First-principles data

Q: What does LAK on r2SCAN geometries give for an O atom (bonded to 3 In and 1 Ga; 3.98 Å from the defect) at interstitial H (charge -1; as H on metal; nearest metals Ga at 1.6 Å, In at 2.1 Å, Ga at 3.0 Å, Ga at 3.0 Å and Ga at 3.3 Å) in a-InGaO (In:Ga = 1:5) (remark: such values missed their lab check; a learned potential made the glass; usually not the lowest form at this charge)?
A: The ¹⁷O quadrupolar coupling constant C_Q is -3.48 MHz.

Task: estimate the TASK on r2SCAN+rVV10 geometries result for a shorted capacitor of polar (Pca21) ZrO2 (001) between Re(0001) electrodes (8 cation planes thick, hcp Re strained to fit the film, abrupt single-domain model, polarization counted from cubic fluorite) (remark: not checked against measurements; the electrode is strained by up to 6.0%).
Answer: out-of-plane electric field in the film (negative when opposite to the polarization) 5.6 MV/cm